DFT results

tetragonal BaCu6As2 (barium copper arsenide) in P4/mmm, no. 123
functional: vdW-DF2
mean density of states in a window of roughly ±0.4 eV centred on E_F: 0.282 states/eV per atom

Ta in Im-3m
functional: LDA
mean density of states in a window of roughly ±0.4 eV centred on E_F: 1.304 states/eV per atom

trigonal V3MnGa2C2 (vanadium manganese gallium carbide) in P3m1, no. 156
functional: HSE06
mean density of states in a window of roughly ±0.4 eV centred on E_F: 0.330 states/eV per atom
spin polarization P close to the Fermi level: -26.80 %
largest single-site spin moment (m_max): 3.142 Bohr magnetons

tetragonal Ru-Pt-Ni-Al compound RuPt2NiAl4 in I4/mmm, no. 139, neutral Ni(Ru), cell size N_atoms = 32
functional: PBEsol
mean density of states in a window of roughly ±0.4 eV centred on E_F: 0.382 states/eV per atom